Calculated properties

Q: What does r²SCAN give for In substituting for Al in Sc3CoAl3Sn2 (P31m) (1 in 9)?
A: The substitution energy is 0.56 eV.

Q: What does HSE06 give for the Cd_In defect in tetragonal In₂GaAlTe₄ (I4̄2m, No. 121) (1-in-8 replacement) (remark: doubtful: it includes the strain energy of another functional's geometry)?
A: The substitution energy is 0.80 eV.

Q: What does r²SCAN give for TbTl3 (Pm-3m) (remark: not the ground state)?
A: The theoretical band gap is 0.00 eV.

Q: What does r²SCAN give for the neutral Rh_Cu defect (site 3 of 3) in orthorhombic RhCu₅ (Cmmm, No. 65) (calculated in a cell of 36 atoms)?
A: The mean outward shift of the defect site's first shell of neighbours is 0.026 Å and the largest shift of a host atom is 0.061 Å.

Q: What does LDA give for the tetragonal ZrAg₂(100) surface (I4/mmm, No. 139) (5.3-Å-thick slab) (remark: doubtful)?
A: The density of states within about 0.2 eV of the Fermi level is 0.912 states/eV per atom.

Q: What does LDA give for orthorhombic Rh₃PtAl₄ (Pmmm, No. 47)?
A: The theoretical band gap is 0.00 eV.

Task: estimate the r²SCAN result for tetragonal Fe₂Pd₁₂ZnHg (I4/mmm, No. 139).
Answer: formation energy -0.19 eV per atom

Q: What does GGA-PBEsol give for VW2GeSi5 (I4mm)?
A: The density of states within about 0.4 eV of the Fermi level is 0.262 states/eV per atom.

Q: What does PBEsol+DMFT give for the Cu_Mn defect (4-fold site) in tetragonal Mn₅NiS₈ (I4̄m2, No. 119) (1-in-10 replacement)?
A: The largest lasting moment of a d shell in the paramagnet is 3.579 μB and the largest instantaneous moment of a d shell is 3.759 μB.

Q: What does r²SCAN give for the neutral V_O defect (3-fold site) in rhombohedral BiFeAl₂O₆ (R3, No. 146) (calculated in a cell of 40 atoms) (remark: not the ground state; doubtful: a label or description may not fit the structure that was computed)?
A: The mean outward shift of the defect site's first shell of neighbours is 0.026 Å.

Q: What does HSE06 give for Zn substituting for Co (4-fold site) in Ti4Co7Ge6 (Im-3m) (1 in 14)?
A: The density of states within about 0.4 eV of the Fermi level is 0.353 states/eV per atom.

Task: estimate the HSE12 result for the tetragonal Hf₃RhCu₂(110) surface (P4/mmm, No. 123) (9.2-Å-thick slab) (remark: doubtful: it includes the strain energy of another functional's geometry).
Answer: surface energy 1.75 J/m²

Task: estimate the HSE06 result for the (11-20) surface of In5P3As2 (R-3m) (3.9 Å film).
Answer: ionization potential 4.72 eV

Task: estimate the WC result for orthorhombic Y₂SSe₂ (Immm, No. 71).
Answer: theoretical band gap 1.01 eV

Q: What does r2SCAN+rVV10 give for Ta4V4FeCo3 (P422)?
A: The volume is 13.9 Å³ per atom.

Task: estimate the LDA result for the orthorhombic NaCNS(010) surface (Pnma, No. 62) (10.0-Å-thick slab).
Answer: theoretical smallest direct gap 3.938 eV